Relaxed structures from a DFT study of interstitial Ni at the In core of the 90° Shockley partial in InP (F-43m)

They can include metastable forms and reference structures, such as a clean host or a free molecule. Learned potentials proposed many of the starting structures, and made any amorphous part.

The defect in the dipole's cell (In288NiP288), relaxed in r2SCAN:
577
Lattice="20.4103 -20.5032 0.021 22.9027 20.5032 -0.0398 0 0 16.707" pbc="T T T"
P 11.414 -10.671 0.022
P 21.134 -7.255 0.002
P 28.3 -7.267 0.001
In 8.938 -6.371 0.015
In 23.544 -6.395 0
In 30.7 -6.435 0.023
P 30.78 -3.868 0.009
P 37.69 -3.93 -0.001
P 8.835 -3.816 0.014
P 23.697 -3.834 -0.005
In 3.957 -2.976 0.006
In 18.942 -2.95 -0.002
In 1.106 0.429 0.003
In 8.179 0.403 0.035
P 36.879 2.937 -0.007
P 22.095 3.007 -0.012
In 17.395 3.914 -0.006
In 24.507 3.875 -0.014
P 24.607 6.429 -0.006
P 31.885 6.359 0.039
P 17.445 6.456 0.004
In 19.836 7.291 -0.005
In 27.025 7.27 0
In 34.308 7.25 -0.007
P 12.647 9.786 -0.015
P 19.841 9.84 0.003
P 27.051 9.83 -0.006
In 15.039 10.624 0.031
In 22.236 10.698 -0.01
In 29.469 10.684 0.008
P 29.429 13.246 -0.015
P 22.179 13.255 -0.015
In 17.388 14.025 -0.004
In 24.583 14.108 -0.021
In 19.635 17.494 -0.032
P 3.531 -0.438 0.067
In 31.871 3.78 0.113
P 15.002 13.174 0.087
In 14.47 0.642 0.206
In 33.182 -3.089 0.288
P 33.933 -0.617 0.901
In 12.012 0.61 1.495
P 36.005 -0.629 1.742
P 12.681 -3.762 1.944
In 12.641 -6.332 2.038
P 15.969 -0.484 2.03
P 30.056 -0.5 2.007
In 25.405 0.448 1.993
In 40.846 0.45 2.039
P 11.424 3.059 2.021
In 6.758 3.893 2.034
In 9.065 7.279 2.031
In 23.22 17.513 2.049
P 22.839 20.06 2.047
P 17.624 -17.505 2.089
In 20.036 -16.645 2.095
P 19.913 -14.091 2.092
P 27.083 -14.063 2.068
In 15.032 -13.264 2.098
In 22.319 -13.237 2.091
P 15.037 -10.684 2.093
P 22.284 -10.68 2.087
P 29.447 -10.682 2.077
In 31.858 -9.905 2.088
In 10.205 -9.776 2.116
In 17.464 -9.815 2.093
In 24.684 -9.821 2.088
P 31.842 -7.365 2.093
P 24.718 -7.265 2.086
P 10.204 -7.195 2.105
P 17.511 -7.247 2.092
In 19.938 -6.391 2.088
In 27.118 -6.423 2.085
P 27.227 -3.864 2.076
P 5.212 -3.815 2.107
P 20.106 -3.83 2.093
In 36.512 -3.143 2.102
In 15.181 -3.012 2.092
In 22.531 -2.96 2.081
In 29.623 -3.042 2.095
In 7.633 -2.915 2.14
P 22.968 -0.421 2.061
In 4.781 0.432 2.133
In 18.311 0.462 2.095
P 4.392 2.979 2.072
P 18.529 3.012 2.082
P 25.72 2.996 2.063
In 35.547 3.722 2.08
In 28.171 3.825 2.073
In 13.795 3.946 2.051
In 20.921 3.871 2.081
P 35.509 6.318 2.069
P 21.013 6.425 2.085
P 28.245 6.392 2.082
P 13.84 6.48 2.085
In 30.677 7.236 2.133
In 16.245 7.266 2.094
In 23.412 7.288 2.084
P 16.243 9.811 2.116
P 23.437 9.846 2.082
P 30.698 9.815 2.097
In 18.633 10.664 2.094
In 25.846 10.702 2.082
P 18.582 13.217 2.094
P 25.806 13.262 2.072
In 20.967 14.088 2.076
In 28.221 14.129 2.077
P 20.833 16.644 2.058
In 34.222 -6.543 2.222
P 7.235 -0.376 2.256
P 33.037 2.883 2.251
P 34.164 -4.003 2.409
In 32.357 0.415 2.652
P 12.321 -0.441 3.851
In 28.838 0.428 4.04
In 37.084 0.427 3.992
In 11.605 -2.899 4.102
P 26.456 -0.439 4.133
P 39.562 -0.436 4.056
In 14.735 0.354 4.124
P 14.938 2.941 4.103
P 36.851 2.971 4.149
P 7.877 3.1 4.146
In 39.29 3.841 4.13
In 10.263 3.944 4.121
P 10.255 6.485 4.124
P 24.431 16.65 4.142
In 19.634 17.527 4.133
P 21.228 -17.516 4.181
In 23.629 -16.658 4.185
P 16.277 -14.103 4.179
P 23.506 -14.104 4.18
In 25.902 -13.252 4.174
In 18.698 -13.243 4.178
P 11.419 -10.682 4.195
P 18.675 -10.684 4.176
P 25.852 -10.699 4.175
In 28.25 -9.875 4.171
In 13.833 -9.771 4.173
In 21.089 -9.825 4.175
P 21.135 -7.265 4.171
P 28.246 -7.333 4.175
P 13.855 -7.189 4.153
In 30.659 -6.598 4.188
In 16.306 -6.366 4.179
In 23.541 -6.401 4.171
In 9.017 -6.244 4.198
P 30.641 -4.073 4.167
P 37.7 -3.904 4.204
P 16.423 -3.8 4.185
P 23.689 -3.845 4.168
P 9.039 -3.638 4.204
In 3.931 -2.988 4.186
In 26.093 -2.986 4.163
In 18.894 -2.946 4.161
P 3.536 -0.445 4.177
P 19.369 -0.419 4.228
In 1.133 0.436 4.152
In 21.803 0.443 4.174
P 29.363 2.948 4.184
P 22.097 2.994 4.165
In 17.316 3.833 4.16
In 24.513 3.86 4.155
P 17.408 6.392 4.18
P 24.619 6.423 4.165
P 31.881 6.351 4.244
In 34.311 7.235 4.165
In 12.654 7.286 4.174
In 19.803 7.251 4.173
In 27.037 7.282 4.167
P 12.639 9.826 4.177
P 19.825 9.808 4.177
P 27.077 9.85 4.165
In 15.047 10.613 4.212
In 22.22 10.679 4.171
In 29.498 10.731 4.176
P 22.169 13.236 4.164
P 29.497 13.312 4.161
In 17.39 14.043 4.189
In 24.571 14.095 4.158
In 31.854 3.772 4.334
P 15.023 13.153 4.265
In 8.369 0.582 4.384
In 32.926 -3.128 4.489
P 32.258 -0.638 5.128
In 10.859 0.583 5.658
P 30.18 -0.634 5.95
P 36.123 -0.502 6.137
In 40.817 0.435 6.147
P 20.094 -3.839 6.245
In 29.583 -3.128 6.24
In 25.365 0.461 6.246
P 11.438 3.033 6.175
In 13.836 3.833 6.211
In 20.894 3.842 6.248
In 28.134 3.856 6.245
P 13.839 6.395 6.235
In 9.066 7.274 6.227
P 25.795 13.242 6.244
In 20.966 14.094 6.249
In 28.209 14.105 6.243
P 20.828 16.654 6.225
In 23.216 17.525 6.227
P 22.847 20.075 6.194
P 17.601 -17.516 6.262
In 20.019 -16.658 6.267
P 19.902 -14.101 6.27
P 27.082 -14.068 6.276
In 15.073 -13.222 6.269
In 22.31 -13.247 6.269
P 15.053 -10.657 6.257
P 22.274 -10.688 6.267
P 29.447 -10.682 6.263
In 31.853 -9.884 6.292
In 10.216 -9.768 6.282
In 17.479 -9.812 6.263
In 24.674 -9.829 6.26
P 17.526 -7.254 6.253
P 24.703 -7.275 6.263
P 31.842 -7.343 6.301
P 10.226 -7.181 6.279
In 27.106 -6.452 6.265
In 19.949 -6.396 6.258
In 12.666 -6.302 6.264
P 27.191 -3.898 6.263
P 5.19 -3.845 6.265
P 12.735 -3.718 6.27
In 36.504 -3.05 6.276
In 22.522 -2.973 6.254
In 7.599 -2.922 6.271
In 15.243 -2.911 6.299
P 6.994 -0.432 6.317
P 22.96 -0.436 6.261
In 4.625 0.427 6.299
In 18.123 0.435 6.302
P 4.382 2.984 6.26
P 18.488 2.98 6.253
P 25.696 3.005 6.254
In 35.64 3.844 6.279
In 6.758 3.885 6.261
P 21.001 6.403 6.258
P 28.235 6.416 6.263
P 35.558 6.404 6.255
In 16.228 7.243 6.27
In 23.403 7.268 6.251
In 30.665 7.267 6.308
P 16.238 9.792 6.297
P 23.431 9.828 6.256
P 30.7 9.84 6.271
In 18.63 10.647 6.266
In 25.841 10.683 6.253
P 18.588 13.199 6.266
In 34.232 -6.533 6.368
P 15.661 -0.376 6.388
P 33.221 2.939 6.432
P 34.188 -3.989 6.486
In 33.845 0.463 6.823
P 10.581 -0.435 8.038
In 29.134 0.434 8.191
In 37.36 0.404 8.17
In 25.894 -13.203 8.348
In 28.274 -9.823 8.348
P 13.891 -7.231 8.327
In 16.332 -6.398 8.347
P 16.483 -3.845 8.34
P 23.688 -3.835 8.347
In 18.927 -2.981 8.348
In 26.097 -2.96 8.342
In 11.265 -2.906 8.26
P 39.745 -0.453 8.28
P 19.367 -0.448 8.34
P 26.649 -0.433 8.259
In 21.771 0.444 8.327
P 36.879 2.936 8.346
P 7.939 2.98 8.326
P 22.076 2.992 8.341
P 29.397 2.976 8.311
P 15.008 3.099 8.335
In 10.303 3.884 8.281
In 17.381 3.9 8.347
In 24.492 3.867 8.34
In 39.293 3.854 8.324
P 10.257 6.433 8.304
P 24.601 6.422 8.347
In 12.662 7.23 8.326
In 19.832 7.282 8.349
In 34.308 7.252 8.347
P 12.648 9.776 8.34
P 27.051 9.828 8.348
In 22.233 10.694 8.344
P 29.435 13.248 8.339
P 22.177 13.252 8.338
In 17.387 14.023 8.349
In 24.581 14.106 8.332
P 24.446 16.662 8.315
In 19.634 17.494 8.322
P 21.217 -17.519 8.358
In 23.615 -16.656 8.363
P 16.281 -14.091 8.362
P 23.509 -14.096 8.358
In 18.701 -13.235 8.361
P 11.416 -10.668 8.376
P 18.673 -10.674 8.358
P 25.87 -10.653 8.35
In 13.842 -9.8 8.352
In 21.087 -9.817 8.355
P 21.131 -7.255 8.355
P 28.3 -7.267 8.355
In 8.946 -6.366 8.37
In 23.542 -6.396 8.353
In 30.699 -6.436 8.377
P 30.781 -3.869 8.363
P 37.689 -3.931 8.352
P 8.845 -3.812 8.369
In 3.953 -2.976 8.36
P 3.53 -0.438 8.42
In 1.106 0.43 8.356
In 8.189 0.405 8.391
P 17.442 6.443 8.358
P 31.885 6.36 8.393
In 27.021 7.267 8.353
P 19.839 9.833 8.357
In 15.038 10.622 8.385
In 29.47 10.686 8.361
P 15.002 13.171 8.441
In 14.557 0.586 8.541
In 31.87 3.781 8.467
In 33.183 -3.09 8.642
P 33.933 -0.618 9.255
In 12.073 0.586 9.827
P 36.005 -0.63 10.096
P 12.748 -3.721 10.279
In 25.395 0.447 10.341
P 17.624 -17.505 10.443
In 20.035 -16.645 10.448
P 19.912 -14.091 10.446
P 27.083 -14.062 10.421
In 22.318 -13.237 10.445
P 15.036 -10.687 10.446
P 22.282 -10.679 10.442
P 29.447 -10.685 10.43
In 31.858 -9.908 10.439
In 17.463 -9.821 10.448
In 24.683 -9.82 10.442
P 31.842 -7.368 10.445
P 24.716 -7.265 10.439
In 19.939 -6.397 10.447
In 27.117 -6.423 10.438
In 12.668 -6.299 10.382
P 27.226 -3.864 10.427
In 22.519 -2.964 10.434
In 29.622 -3.042 10.446
In 15.278 -2.934 10.405
P 30.057 -0.501 10.358
P 22.955 -0.425 10.407
In 40.846 0.45 10.393
P 4.393 2.979 10.425
P 11.434 3.029 10.373
P 18.512 2.986 10.436
P 25.716 2.994 10.414
In 35.547 3.722 10.433
In 28.169 3.826 10.425
In 6.759 3.894 10.387
In 13.802 3.919 10.415
In 20.904 3.856 10.436
P 35.509 6.318 10.422
P 21.006 6.413 10.439
P 28.246 6.393 10.435
P 13.845 6.457 10.439
In 9.067 7.275 10.383
In 16.244 7.26 10.447
In 23.406 7.282 10.438
P 23.434 9.841 10.435
P 30.705 9.822 10.449
In 18.632 10.661 10.446
In 25.844 10.699 10.435
P 18.58 13.214 10.447
P 25.805 13.26 10.424
In 20.965 14.086 10.429
In 28.22 14.128 10.429
P 20.832 16.642 10.411
In 23.218 17.513 10.403
P 22.838 20.059 10.4
In 15.032 -13.265 10.451
In 10.214 -9.763 10.469
P 17.513 -7.254 10.453
P 10.227 -7.177 10.455
P 5.211 -3.816 10.458
P 20.09 -3.835 10.455
In 36.512 -3.143 10.456
In 7.632 -2.915 10.49
P 15.919 -0.452 10.467
In 4.782 0.433 10.485
In 18.289 0.429 10.459
In 30.678 7.241 10.485
P 16.242 9.806 10.468
In 34.221 -6.544 10.575
P 7.235 -0.376 10.607
P 33.038 2.883 10.604
P 34.164 -4.004 10.762
In 32.357 0.415 11.005
P 12.326 -0.435 12.226
In 37.084 0.427 12.345
In 11.612 -2.894 12.426
P 39.562 -0.436 12.41
In 28.838 0.428 12.389
P 21.228 -17.516 12.534
In 23.629 -16.658 12.537
P 16.277 -14.103 12.534
P 23.505 -14.104 12.533
In 25.901 -13.252 12.526
In 18.698 -13.243 12.533
P 11.42 -10.681 12.548
P 18.675 -10.683 12.532
P 25.852 -10.699 12.528
In 28.249 -9.875 12.522
In 13.834 -9.77 12.525
In 21.088 -9.824 12.531
P 21.134 -7.265 12.531
P 28.246 -7.332 12.527
P 13.856 -7.187 12.503
In 30.658 -6.598 12.54
In 16.307 -6.364 12.538
In 23.541 -6.4 12.525
In 9.018 -6.242 12.544
P 30.64 -4.073 12.519
P 16.427 -3.798 12.543
P 23.687 -3.844 12.518
P 9.044 -3.636 12.547
In 3.931 -2.988 12.537
In 26.092 -2.985 12.513
In 18.899 -2.947 12.543
P 3.535 -0.445 12.528
P 26.455 -0.439 12.479
In 1.132 0.436 12.504
In 21.809 0.443 12.528
P 14.94 2.934 12.487
P 29.364 2.948 12.535
P 22.099 2.995 12.517
P 36.851 2.971 12.503
P 7.879 3.102 12.497
In 17.316 3.83 12.517
In 39.29 3.841 12.484
In 10.272 3.933 12.469
In 24.515 3.861 12.506
P 17.408 6.39 12.533
P 24.62 6.423 12.517
P 10.258 6.476 12.474
In 34.312 7.236 12.517
In 12.655 7.282 12.521
In 19.803 7.251 12.525
In 27.038 7.283 12.519
P 12.64 9.823 12.527
P 19.825 9.807 12.53
P 27.078 9.851 12.518
In 22.22 10.679 12.523
In 29.499 10.732 12.528
P 22.169 13.236 12.516
P 29.499 13.313 12.511
In 17.389 14.043 12.541
In 24.57 14.095 12.51
P 24.43 16.65 12.495
In 19.634 17.527 12.487
P 37.7 -3.904 12.558
P 19.379 -0.42 12.586
In 14.735 0.343 12.57
P 31.882 6.351 12.597
In 15.047 10.612 12.564
P 15.023 13.152 12.617
In 8.364 0.583 12.736
In 31.855 3.773 12.686
In 32.926 -3.128 12.841
P 32.257 -0.638 13.48
In 10.849 0.586 14.014
P 30.179 -0.633 14.302
P 36.123 -0.502 14.49
In 40.817 0.435 14.5
P 11.439 3.035 14.534
P 22.847 20.075 14.547
P 17.601 -17.516 14.615
In 20.02 -16.658 14.621
P 19.902 -14.101 14.624
P 27.082 -14.068 14.628
In 15.074 -13.22 14.622
In 22.311 -13.247 14.622
P 15.053 -10.653 14.61
P 22.275 -10.688 14.621
P 29.448 -10.682 14.614
In 31.852 -9.882 14.641
In 10.21 -9.777 14.635
In 17.48 -9.805 14.619
In 24.675 -9.829 14.613
P 24.704 -7.274 14.617
P 10.208 -7.194 14.63
P 17.524 -7.244 14.614
In 27.106 -6.451 14.618
In 19.949 -6.39 14.618
In 12.644 -6.325 14.61
P 27.191 -3.897 14.614
P 5.191 -3.845 14.616
P 20.11 -3.834 14.612
P 12.682 -3.748 14.606
In 29.584 -3.127 14.592
In 36.503 -3.05 14.629
In 15.164 -2.966 14.608
In 22.535 -2.968 14.609
In 7.6 -2.922 14.617
P 22.975 -0.432 14.611
In 25.376 0.463 14.596
P 4.381 2.984 14.612
P 18.511 3.009 14.608
P 25.701 3.008 14.605
In 13.833 3.85 14.574
In 35.64 3.845 14.632
In 6.757 3.885 14.612
In 20.914 3.859 14.602
In 28.137 3.856 14.597
P 13.837 6.409 14.59
P 21.009 6.417 14.611
P 28.235 6.415 14.616
P 35.559 6.405 14.608
In 16.229 7.246 14.622
In 9.066 7.274 14.574
In 23.411 7.276 14.604
P 16.239 9.796 14.65
P 23.434 9.834 14.609
P 30.695 9.835 14.624
In 18.631 10.649 14.618
In 25.844 10.686 14.605
P 18.589 13.201 14.619
P 25.796 13.245 14.596
In 20.967 14.096 14.601
In 28.21 14.106 14.593
P 20.829 16.655 14.579
In 23.217 17.525 14.58
P 31.842 -7.341 14.653
In 34.233 -6.533 14.721
P 6.989 -0.433 14.667
In 4.621 0.426 14.651
In 18.163 0.469 14.664
In 30.665 7.264 14.661
P 34.188 -3.988 14.839
P 15.719 -0.362 14.826
P 33.221 2.939 14.785
In 33.845 0.463 15.176
P 10.571 -0.437 16.391
In 29.137 0.435 16.545
In 37.36 0.404 16.523
In 11.251 -2.909 16.613
P 39.745 -0.453 16.634
P 26.654 -0.432 16.613
In 10.293 3.894 16.629
P 21.218 -17.519 16.711
In 23.616 -16.656 16.716
P 16.281 -14.089 16.715
P 23.51 -14.097 16.711
In 18.701 -13.234 16.714
In 25.895 -13.203 16.701
P 18.674 -10.673 16.711
P 25.871 -10.653 16.703
In 13.841 -9.802 16.705
In 21.088 -9.817 16.709
In 28.276 -9.822 16.7
P 13.873 -7.23 16.681
In 16.308 -6.383 16.701
P 16.503 -3.821 16.699
In 26.104 -2.959 16.696
Ni 15.932 -1.627 16.698
P 19.413 -0.42 16.696
In 21.807 0.46 16.682
P 7.934 2.979 16.678
P 29.398 2.976 16.665
P 15.017 3.127 16.693
In 39.293 3.855 16.678
P 10.254 6.441 16.655
In 12.658 7.243 16.678
P 24.448 16.664 16.668
